First-principles data

LDA predicts that TaCrIr₆ (P4/mmm) has an orbital moment of the most magnetic element of 0.019 μB, a Poisson's ratio (Hill average) of 0.238, a longitudinal speed of sound in a polycrystal of 5.726 km/s, a transverse speed of sound in a polycrystal of 3.357 km/s and an elastic Debye temperature of 461.5 K.
GGA-PBEsol gives Mn₃Ge (Pm3̄m) (+3% uniaxial strain along [001], other dimensions held) an orbital moment of the most magnetic element of 0.012 μB, an energy relative to the unstrained cell of 7.398 meV/atom and a uniaxial stress, positive in tension of 6.843 GPa.
LDA gives VMnIrRh (Pmmm) (+4.5% biaxial strain in the (001) plane, other dimensions held) (remark: doubtful) an orbital moment of the most magnetic element of 0.037 μB, an energy relative to the unstrained cell of 93.80 meV/atom and a mean in-plane stress, positive in tension of 23.51 GPa.
r²SCAN predicts that ScFeC2 (Amm2) (+1.6% biaxial strain in the (001) plane) (remark: doubtful) has an orbital moment of the most magnetic element of 0.044 μB, an energy relative to the unstrained cell of 4.428 meV/atom and a mean in-plane stress, positive in tension of 4.164 GPa.